First-principles data

An O atom (of a hydroxyl; neighbours Ga at 1.86 Å (which has 4 O), Ga at 1.91 Å (5 O); H at 0.991 Å; 0.99 Å from the defect) at interstitial H (charge -1; as a hydroxyl; nearest metals Ga at 2.5 Å, Ga at 2.5 Å, Ga at 2.7 Å, Ga at 3.2 Å and Ga at 3.2 Å) in amorphous form of Ga2O3 was studied in DFT (r2SCAN) (remark: not checked against measurements; a learned potential made the glass; metals trap two of the electrons; without the cell's charged background, about 0.2 eV higher per unit of positive charge; with the core hole its sign may differ), where its initial-state oxygen 1s core-electron binding energy minus its mean value in the film without defects equals 0.04 eV and its initial-state O 1s core-level shift (CLS) from the same atom's binding energy in the pristine structure equals -0.42 eV.

An O atom (bonded to 1 In, 1 Ga and 1 Zn; 3.72 Å from the defect) at an O vacancy holding one H (charge -1; as H on metal; the missing O was bonded to 2 Ga and 1 Zn; nearest metals Ga at 1.5 Å, Ga at 1.5 Å, Zn at 2.1 Å, Zn at 3.5 Å and Zn at 3.6 Å) in amorphous InGaZnO_x (In/Ga/Zn molar ratio 1/4/1) was studied in LAK on r2SCAN geometries (remark: such values missed their lab check; a learned potential made the glass; metals trap two of the electrons, and in HSE06 such forms are almost never as stable as charge +1), where its ¹⁷O quadrupole coupling constant (C_Q) equals 5.41 MHz.

Within transition-state theory with Eckart tunneling on PBE0-D3(BJ)//ωB97X-D3(BJ), the gas-phase protolysis WH(CH3O)Cp2 + CH3OH → W(CH3O)2Cp2 + H2 (remark: the same calculation in ωB97M-V missed its lab check on rates) is found to have a log10(k∞/cm³ molecule⁻¹ s⁻¹) at 100 °C of -41.7, a log10(k∞/cm³ molecule⁻¹ s⁻¹) at 200 °C of -35.9, a log10(k∞/cm³ molecule⁻¹ s⁻¹) at 300 °C of -32.0 and a log10(k∞/cm³ molecule⁻¹ s⁻¹) at 400 °C of -29.3.

Within r2SCAN+rVV10, a CuInP2S6-type monolayer of AgInP2Se6 (with no polar displacement, on its own relaxed lattice) (remark: not checked against measurements; it has no polar well) is found to have an energy difference ΔE vs. the polar structure of -0.01 meV per 10-atom cell.

Mn on Ga's site next to a vacancy of N in wurtzite GaN (P63mc) (charge +1, spin 2, about Cs symmetry, nucleus: Ga with 4 N at 1.93 to 1.98 Å, 3.12 Å from the atom with the most spin, mean of 2 alike) was studied in PBEsol on HSE06 geometries (remark: the isotropic part lacks core polarization), where its ⁶⁹Ga isotropic hyperfine coupling equals 9.96 MHz and its anisotropic part (A∥ − a_iso)/2 of the ⁶⁹Ga hyperfine interaction equals 0.70 MHz.

SiH2Cl2(ads) → SiHCl2(ads) + H(ads) over Si-precovered (14.4 per nm²) Ru/Si-terminated RuSi(110) of the CsCl type (periodic surface cell of 0.97 square nanometres) was studied in harmonic transition-state theory on RPBE//rev-vdW-DF2, where its common logarithm of the reaction probability per molecule striking the surface from the gas at 300 °C equals -12.3.

A Ga atom (neighbours O at 1.90, 1.91, 1.93 and 1.94 Å; H at 1.71 Å; nearest metal Ga at 2.84 Å; 1.71 Å from the defect) at an O vacancy with one H 2.9 Å away (charge -1; as H on metal; the missing O was bonded to 4 Ga; the metals nearest to the vacant site are Ga at 1.4 Å, Ga at 1.5 Å, Ga at 2.4 Å, Ga at 3.5 Å and Ga at 3.8 Å) in amorphous In-Ga oxide (In:Ga = 1:5) was studied in r2SCAN ΔSCF (remark: not checked against measurements; a learned potential made the glass; metals trap two of the electrons, and in HSE06 such forms are almost never as stable as charge +1; without the cell's charged background, about 0.2 eV higher per unit of positive charge), where its core-electron binding energy shift ΔCEBE of Ga 2p from the Ga mean in the defect-free film equals -0.19 eV.

Ta(NtBu)(NEt2)3 adsorbed on hydroxylated bixbyite In2O3(111), with 3.4 bridging OH per nm² (molecular adsorbate, areal density 0.56 nm⁻²) was studied in ωB97M-V//r2SCAN+rVV10 (remark: not checked against measurements), where its adsorption energy, negative when adsorption is favourable equals -1.60 eV.

Within LAK on r2SCAN geometries, a Zn atom (neighbours O at 1.91, 1.95 and 2.00 Å; H at 1.71 Å; nearest metal Ga at 2.82 Å; 1.71 Å from the defect) at an O vacancy holding one H (charge -1; as H on metal; the missing O was bonded to 2 In and 2 Zn; nearest metals Zn at 1.8 Å, In at 1.9 Å, In at 1.9 Å, Zn at 2.5 Å and Zn at 3.1 Å) in amorphous InGaZnO_x (In/Ga/Zn molar ratio 5/1/6) (remark: such values missed their lab check; a learned potential made the glass; the structure isn't a minimum in HSE06; metals trap two of the electrons, and in HSE06 such forms are almost never as stable as charge +1; the sign means little, as η is near 1) is found to have a ⁶⁷Zn quadrupole coupling constant (C_Q) of -21.0 MHz and an EFG asymmetry parameter η of 0.87.

The band of the Zr-F stretch of F bonded to two Zr (mixed with the antisymmetric Zr-F stretch of F bonded to three Zr; the lower in wavenumber of 2 such; 3 modes per cell) on fluorinated monoclinic ZrO2(-111), with 18.0 F per nm² (slab model with a cell area of 1.3 nm²) was studied in rev-vdW-DF2 (remark: not checked against measurements; less sure, as it couples to atoms that were held), where its IIR per cell (E ⊥ surface) equals 2.5 km/mol.

Substitutional aluminum on the hafnium site neighboring substitutional yttrium on the hafnium site in monoclinic hafnium oxide (No. 14) (in the q = -2 charge state) was studied in DFT (r2SCAN), where its net Bader charge of one oxygen atom located 4.2 Å from the centre of the defect equals -1.37 e.

An ordered monolayer of the thiol C4H10S (R-SH → RS* + H*, R = butyl, H* on a surface anion) on uncovered (0001) surface of the hexagonal phase of La2O3 was studied in rev-vdW-DF2 (remark: this kind of calculation missed its lab check; at one density or more, includes a rearrangement of the surface), where its molecular areal density of lowest energy per molecule (candidates 2.99, 3.74 and 4.99) equals 3.74 molecules/nm².

the protolytic elimination of H2 from AlH(CH3)2 + CH3CH2OH to form Al(CH3CH2O)(CH3)2 in the gas phase was studied in transition-state theory with Eckart tunneling on r2SCAN-D4//ωB97X-D3(BJ) (remark: the same calculation in ωB97M-V missed its lab check on rates; overstated, as the saddle lies below the reactants), where its log10(k∞/cm³ molecule⁻¹ s⁻¹) at 100 °C equals -9.4, its log10(k∞/cm³ molecule⁻¹ s⁻¹) at 200 °C equals -9.5, its log10(k∞/cm³ molecule⁻¹ s⁻¹) at 300 °C equals -10.1 and its log10(k∞/cm³ molecule⁻¹ s⁻¹) at 400 °C equals -10.7.

Within hybrid DFT (HSE06), a •N≡Ga3 dangling bond with an added H, near the interface of Si3N4 on polar-face GaN (d = 1.0 Å into GaN, interface 2: N-polar GaN(000-1)/Si3N4) (remark: one site in one model; a nearby site is lower; a lower state of another sort isn't counted; a lower structure may be missing; a form with H as a separate proton is probably lower; not checked against measurements) is found to have an energy required to remove the H atom to a free neutral atom at fixed defect charge 0 of 4.28 eV.

Within DFT (r2SCAN), an O atom (bonded to 3 In and 1 Ga; 2.76 Å from the defect) at an O vacancy with one H 3.5 Å away (charge -1; as H on metal; the missing O was bonded to 3 In and 1 Zn; the metals nearest to the vacant site are In at 1.9 Å, In at 2.2 Å, In at 2.2 Å, In at 2.4 Å and Zn at 2.9 Å) in amorphous InGaZnO_x (In/Ga/Zn molar ratio 4/2/3) (remark: such values missed their lab check; a learned potential made the glass; it may ionize in a larger cell; metals trap two of the electrons, and in HSE06 such forms are almost never as stable as charge +1) is found to have a ¹⁷O quadrupole coupling constant (C_Q) of 2.05 MHz and an EFG asymmetry parameter η of 0.56.

Within r2SCAN+rVV10, layered hexagonal (held flat) AlN with Mg on 25% of the cation sites and Hf on 25% of the cation sites, with the dopants filling adjacent basal planes in turn (variable-cell relaxation to zero stress, Al24Mg12Hf12N48 supercell) (remark: not checked against measurements) is found to have a total energy relative to the wurtzite structure of 11.3 meV per formula unit.

A Cl atom (bonded to Mo) of intact adsorbed MoO2Cl2 on symmetrically dimerized bare diamond(100)(2×1) surface (θ = 0.99 nm⁻²) was studied in PBEsol ΔSCF on r2SCAN+rVV10 geometries (remark: its lab check passed, but had no case like this; partly dissociated, with a bond stretched by over 18%), where its BE(Cl 2p3/2) relative to E_vac of the surface prior to adsorption (single-line experimental calibration) equals 203.60 eV.

Within r2SCAN with a full core hole, an O atom (neighbours Ga at 1.85 Å (which has 4 O), Ga at 1.98 Å (5 O), In at 2.13 Å (5 O); 3.13 Å from the defect) at an O vacancy (charge 0; the missing O was bonded to 4 In; nearest metals In at 1.9 Å, In at 2.1 Å, In at 2.2 Å, Ga at 3.3 Å and In at 3.6 Å) in a-InGaO (In:Ga = 1:2) (remark: such values missed their lab check; a learned potential made the glass) is found to have a chemical shift of the O K absorption edge onset vs. the same atom with the defect absent of -0.35 eV and a centre-of-gravity shift of the O K-edge absorption spectrum with respect to the same atom in the defect-free cell of 0.15 eV.

An ordered monolayer of the phosphonic acid C11H26NO3P (R-PO(OH)2 → RPO3H* + H*, R = 11-aminoundecyl, H* on a surface anion) on clean wurtzite ZnO(10-10) (areal density 2.39 nm⁻², 2-molecule supercell) was studied in optB88-vdW on rev-vdW-DF2 geometries (remark: not checked against measurements; protons moved, so the layer isn't quite the equation's product), where its energy change per molecule on reaction of the gas with the uncoated surface (negative if energy is released) equals -4.54 eV.

A Zn atom (bonded to 4 O; 3.80 Å from the defect) at an O vacancy holding two H (charge 0; as two H on metals; the missing O was bonded to 4 Zn; nearest metals Zn at 1.7 Å, Zn at 2.0 Å, Zn at 2.1 Å, Zn at 2.6 Å and In at 3.1 Å) in a-InZnO (In:Zn = 1:5) was studied in DFT (r2SCAN) (remark: not checked against measurements; a learned potential made the glass; with the core hole its sign may differ), where its initial-state zinc 1s core-electron binding energy minus its mean value in the film without defects equals 0.55 eV and its initial-state Zn 1s core-level shift (CLS) from the same atom's binding energy in the pristine structure equals -0.01 eV.

Within r2SCAN+rVV10//rev-vdW-DF2, Ti(N(CH3)2)2Cl2 adsorbed on Si-terminated C54-TiSi2(111) precovered with 5.1 I per nm² (periodic surface cell of 1.36 square nanometres) (remark: the same calculation in rev-vdW-DF2 missed its lab check on clean surfaces) is found to have a surface binding energy of the adsorbate, Eb (negative if bound) of -0.67 eV.

Within PBEsol + non-self-consistent spin-orbit coupling on rescaled r2SCAN geometries, a suspended (0001)-oriented film, 2.08 nm in thickness, of trigonal Al3Pt2 (No. 164) ([11-20] transport at 300 K, 20 atomic layers, two Al-terminated surfaces with an as-cut outer Al–Pt interlayer distance of 0.97 Å) (remark: not checked against measurements) is found to have a width-normalized ballistic conductance of 12.5 G₀/nm, an area-normalized ballistic conductance of 0.468 ×10¹⁵ S/m², a bulk-normalized ballistic conductance per area of 0.979 and a CRTA conductivity divided by the bulk value at identical τ of 0.928.

The substitutional-interstitial Ti-N pair (Ti on the Al site) in tetragonal copper dialuminide (No. 140) (θ-phase, 96 lattice sites per supercell, pair distance 3.74 Å, sharing 1 host neighbour, N sitting next to 4 Al atoms) was studied in PBEsol on rescaled r2SCAN geometries (remark: not checked against measurements), where its binding energy (positive for attraction) equals -0.037 eV.

Within transition-state theory on RPBE with PBEsol's prefactor, a single Ti adatom at an A step (with a square microfacet) of Pd(111) (remark: the same calculation in r2SCAN+rVV10 missed its lab check on barriers; the adatom is metastable, as it's lower once it enters or rearranges the surface; the program warned about an electronic state; the slab's magnetism may be an artefact) is found to have a Γ_edge per path for hops along the step foot at 25 °C of 120 s⁻¹, a Γ_edge per path for hops along the step foot at 100 °C of 17000 s⁻¹, a Γ_edge per path for hops along the step foot at 250 °C of 4.5e+06 s⁻¹ and a Γ_edge per path for hops along the step foot at 400 °C of 1e+08 s⁻¹.